DFT results

* ordered Ba$_{0.5}$Ca$_{0.5}$Te in P4/mmm, no. 123: vdW-DF3-opt1 cell volume per atom 37 Å³/atom
* Zr$_2$HfGeC$_4$ in P3m1, no. 156: PET-OMAD-S (machine-learned potential) formation energy from the elements 0.0 eV per atom
* Cu$_2$Zr$_3$ in I4/mmm, no. 139: PBEsol mean density of states in a window of roughly ±0.2 eV centred on E$_F$ 0.746 states/eV per atom
* Ga$_2$InScN$_4$ in C2/m, no. 12: PBEsol cell volume per atom 11 Å³/atom
* Cr$_5$Mo in C2/m, no. 12: vdW-DF-cx (remark: doubtful: it includes the strain energy of another functional's geometry) formation energy from the elements 0.1 eV per atom
* MgSn$_3$O$_4$ in Amm2, no. 38, [010]–[100] shear strain: +4.5%: DD-RSH-CAM computed minimum direct energy gap 3.330 eV
* AcSr$_2$NaTe$_2$Se$_2$ in P2/m, no. 10: PBEsol cell volume per atom 33 Å³/atom
* aluminium monoxycarbide (Al$_2$CO) in P$\bar{4}$m2, no. 115, ε$_{biax}$ = +4.5% in the (001) plane, all other strains zero: r2SCAN average nearest-neighbor distance 1.986 Å, shortest center-to-vertex distance in the C coordination polyhedron 1.973 Å, largest C–ligand distance in the first coordination shell 1.973 Å
* SrMgAg2 in R-3m: r2SCAN density 5.185 g/cm^3, average nearest-neighbor distance 2.903 Å, lattice constant a 4.757 Å, unit-cell parameter c 16.07 Å, ⟨d$_{NN}$⟩ (Ag site, 7-fold coordination) 2.924 Å
* elemental nitrogen (N) in P4$_2$/mnm, no. 136, 2 GPa: HSE06+BSE E$_b$ (lowest direct exciton) 4.935 eV, energy of the first bright exciton 7.553 eV, refractive index at λ = 589 nm from the Bethe–Salpeter equation 1.480; vs observed: N2 (solid) at ambient pressure: refractive index = 1.22 (4 K)
* ilmenite lithium metaniobate: optB88-vdW computed minimum direct energy gap 3.832 eV; vs observed: LiNbO3 (R3c): smallest direct gap = 3.8 eV (single crystal, optical absorption)
* SnMgSeO$_6$ in P312, no. 149: PBEsol+D3 computed electronic band gap 0.9 eV
* PtPdNb$_6$ in Pm$\bar{3}$, no. 200: PET-OMAD-S (machine-learned potential) isotropic shear modulus μ (Hill approximation) 72.05 GPa, VRH-averaged elastic modulus E 191.6 GPa, frequency of the highest optical mode at Γ in the computed cell 253.4 1/cm, excess enthalpy over a mechanical mixture of Pm$\bar{3}$n Nb$_3$Pt and Pm$\bar{3}$n Nb$_3$Pd -1.016 meV atom⁻¹, isotropic Poisson ratio (VRH) 0.330, longitudinal sound velocity v$_l$ (polycrystalline) 5.185 km/s
* Ta$_2$Nb$_2$GeSi in P4mm, no. 99: MACE-MPA-0 (machine-learned potential) minimum optical phonon frequency ω$_{min}$ at the Γ point (imaginary modes negative) 87.40 1/cm
* PtCaP in P6$_3$/mmc, no. 194: HSE06 mean density of states in a window of roughly ±0.2 eV centred on E$_F$ 0.365 states/eV per atom
* Hf2CdC in R3m: r2SCAN formation energy from the elements -0.6 eV per atom
* BaSrAg2P2 in P-3m1, -1.2% biaxial strain in the (0001) plane: PBEsol+SOC (remark: without LO-TO splitting) maximum zone-center phonon frequency (no LO-TO splitting) 257 1/cm
* MgRbAsBr$_5$Cl in P1, no. 1: r2SCAN electron effective mass 1.50 m₀
* Zn$_5$Cd$_2$S$_7$ in R3m, no. 160: r2SCAN cell volume per atom 21 Å³/atom
* Ge3Si6C in Cm: HSE06 cell volume per atom 19 Å³/atom
* La6As2SbBi3 in C2/m, at 6 GPa: HISS cell volume per atom 31 Å³/atom
* Pd4AuSn in C2: PBEsol polycrystalline shear wave velocity 1.879 km/s, Debye temperature from elastic constants 252.1 K
* NiPtAl2 in P4/mmm: HSE06 formation energy from the elements -0.9 eV per atom
* CoFeTiSi in F$\bar{4}$3m, no. 216, +1.5% (001) biaxial strain: MS-B86bl cell volume per atom 12 Å³/atom
* Ga$_3$Rh$_2$Ni in P4/mmm, no. 123: PET-OMat-S (machine-learned potential) elastic tensor component C$_{44}$ 66.21 GPa, isotropic Poisson ratio (VRH) 0.384, longitudinal sound velocity v$_l$ (polycrystalline) 4.722 km/s, polycrystalline shear wave velocity 2.047 km/s, Debye temperature from elastic constants 288.9 K
* Ga2Al2P3Sb in Cm: HSE06 cell volume per atom 22 Å³/atom
* ordered Zn$_{0.25}$Cd$_{0.75}$Te in I$\bar{4}$2m, no. 121: HISS+SOC computed minimum direct energy gap 1.657 eV
* RhMgTlI$_6$ in P312, no. 149: revPBE0 cell volume per atom 41 Å³/atom
* K2ZnCl4 in I4/mmm: PBEsol (remark: without LO-TO splitting) maximum zone-center phonon frequency (no LO-TO splitting) 236 1/cm
* NbAsP in C2/m, no. 12, [001]–[010] shear strain: +1.2%: SevenNet-0 (machine-learned potential) minimum optical phonon frequency ω$_{min}$ at the Γ point (imaginary modes negative) 87.33 1/cm
* CdIn4P4Se in R3m: optB86b-vdW electron effective mass 0.03 m₀
* SrRuP in P4/nmm, -0.8% biaxial strain in the (001) plane: HSE06 mean density of states in a window of roughly ±0.2 eV centred on E$_F$ 0.430 states/eV per atom, strain-induced change in total energy 2.042 meV atom⁻¹, direction-averaged in-plane stress σ$_{ip}$ (positive for tension) -1.645 GPa